Calculated properties

compound	symmetry	case	theory	remark	work function [eV]
LaAuSn	F$\bar{4}$3m, No. 216	(110) slab, 7.3 Å thick layer	DFT-r2SCAN	-	3.70
Ca4Pt2Pd	-	(0001) film, about 8 Å thick (on the ordered crystal's own axes), with Sr for the outermost Ca	DFT-r2SCAN	doubtful	2.31
NbW	Amm2	(010) surface, 11.2 Å film	DFT-PBEsol	-	4.02
Ag$_{3}$Cu	R$\bar{3}$m, No. 166	(11$\bar{2}$0) slab, 12.7 Å thick layer	DFT-HSE06	-	3.97
Pt$_{2}$ZnSi$_{2}$	C2/m, No. 12	(110) slab, 4.1 Å thick layer	N12	-	4.42
YRe4Si2	P42/mnm	(001) surface, 8.2 Å film	DFT-HSE06	-	4.57
ZrCoSi	Pnma, No. 62	(100) slab, 6.4 Å thick layer	DFT-PBEsol	-	4.64
La$_{2}$IrGe	-	(100) surface slab, roughly 11 angstroms thick, using the ordered phase's crystallographic axes, outermost lanthanum atoms replaced by yttrium	vdW-DF3-opt2	-	3.66